[r2SCAN+rVV10] Sr2BeO3 [Cmce, no. 64], (0 1 0) surface: surface energy per unit area = 0.87 J m⁻²
[hybrid DFT (HSE06)] BaHf2SnS6 [Pmc21]: calculated Eg = 1.47 eV
[hybrid DFT (HSE06)] ScB3O6 [P63/m, no. 176]: calculated Eg^dir = 5.84 eV
[DFT (r2SCAN)] YTa3O9 [Pmc21]: rigidity modulus = 80 GPa, elastic modulus = 199 GPa
[the study of a defect (r2SCAN, against HSE06's band edges)] MgSiN2 (magnesium silicon nitride) [R-3m, no. 166], interstitial F (F_i): ΔHf of the defect at EF = E_VBM + Eg/2 in its most favorable growth limit = 7.21 eV, fluorine interstitial defect formation energy relative to the pure element, with the Fermi level at midgap = 1.93 eV
[r2SCAN+rVV10] SrGa4Se7 [Pmn21, no. 31]: D_calc = 4.89 g/cm³, energy above the convex hull of competing phases = 43 meV atom⁻¹, E_coh per atom = 3.72 eV atom⁻¹
[DFT (r2SCAN)] BaLa4Dy4Ru6 [P4/mmm, no. 123]: rigidity modulus = 10 GPa, elastic modulus = 27 GPa
[r2SCAN+rVV10] Cd2Zn2PSe2Br [Pc]: D_calc = 5.07 g/cm³, energy above the convex hull of competing phases = 32 meV atom⁻¹, E_coh per atom = 2.69 eV atom⁻¹
[GW (G0W0 from r2SCAN)] AlP (aluminium phosphide) [Pbca, no. 61], start: r²SCAN: calculated Eg = 3.20 eV [experimental value: AlP (phase not stated): band gap 2.5 eV (rounded value)]
[DFT (r2SCAN)] Fe13Si3 [Pm-3m, no. 221]: maximum local magnetic moment = 2.85 Bohr magnetons, saturation magnetization = 2.01 T, magnitude of the spin polarization at the Fermi level = 48 %, ferromagnetic stabilization energy relative to the lowest competing magnetic order = 94 meV per magnetic atom
[DFT (r2SCAN)] LaHfO3F [Cc, no. 9]: formation enthalpy = -3.92 eV atom⁻¹
[r2SCAN+rVV10] BaSrSn [Pnma]: mean atomic volume = 40.8 Å^3/atom
[hybrid DFT (HSE06)] wurtzite beryllium sulphide: calculated Eg = 4.65 eV [experimental value: BeS (F-43m): band gap 5.5 eV]
[r2SCAN+rVV10] In4PbBi3 [I4/mcm, no. 140], (1 1 2) surface (remark: perhaps lowered by a distortion): surface energy per unit area = 0.49 J m⁻²
[DFT (r2SCAN)] CaHfN2 [R-3m, no. 166]: calculated Eg^dir = 1.66 eV
[r2SCAN+rVV10] NaSr4CuSb2Te2 [Pmmn, no. 59]: formation enthalpy = -1.32 eV atom⁻¹
[DFT (r2SCAN)] Zr3WRe5 [R-3, no. 148], (10-11) surface: surface energy per unit area = 3.13 J m⁻²
[G0W0 from r2SCAN (with r2SCAN's spin-orbit coupling added)] Pb2As2O7 (lead pyroarsenate) [C2, no. 5]: calculated G0W0+SOC direct band gap = 4.28 eV, lowest direct bandgap relative to the fundamental bandgap (one-shot GW with spin-orbit interaction) = 0.06 eV
[DFT (r2SCAN)] TlSr2MnMoReO12 [C2/c, no. 15]: rigidity modulus = 21 GPa, elastic modulus = 55 GPa
[DFT (r2SCAN)] NiTe2 (nickel ditelluride) [Pa-3, no. 205]: rigidity modulus = 45 GPa, elastic modulus = 104 GPa
[r2SCAN+rVV10] TaVS4 [Pmc21]: interlayer sliding barrier = 1.51 meV/Å^2, interlayer sliding barrier (at the harder gap if there are two) = 1.51 meV/Å^2
[derived from HSE06, and from the study of doping limits (r2SCAN+rVV10, against HSE06's band edges)] Mg5InAl9Te20 [I-4]: Fermi energy range ΔEF between the two doping limits = 0.93 eV
[DFT (r2SCAN)] NbV7S14 [P-3, no. 147]: D_calc = 3.76 g/cm³, energy above the convex hull of competing phases = 53 meV atom⁻¹, E_coh per atom = 4.77 eV atom⁻¹, D(EF) = 0.25 per eV per atom
[DFT (r2SCAN)] Pd2GaGe [P21, no. 4]: calculated Eg = 0.00 eV
[DFT (r2SCAN)] NaRhS2 [P-3m1]: mean atomic volume = 17.8 Å^3/atom
[DFT (PBEsol)] Cu2Be3B [R-3m, no. 166], (11-23) surface: surface energy per unit area = 1.98 J m⁻²
[DFT (r2SCAN)] NiPd2Si3 [Pnma], no spin: formation enthalpy = -0.47 eV atom⁻¹
[hybrid DFT (HSE06)] Ca5Ga6O14 [Cmc21, no. 36]: calculated Eg^dir = 4.91 eV
[DFT (r2SCAN)] Ta5Zn [Cmmm, no. 65]: rigidity modulus = 82 GPa, elastic modulus = 215 GPa
[DFT (r2SCAN)] Rb2K4SeS2 [P-3m1], (0001) surface (remark: about 0.4 eV more on a face of like energy): ionization energy (IE) calculated with a semilocal XC functional = 2.98 eV, semilocal EA = 0.48 eV
[r2SCAN+rVV10] BeGaAsTe [Pmm2, no. 25]: net magnetic moment μ = 0.00 μB/atom
[DFT (r2SCAN)] Zr2O3 (zirconium sesquioxide) [P42/nmc, no. 137], (1 0 2) surface: surface energy per unit area = 1.60 J m⁻²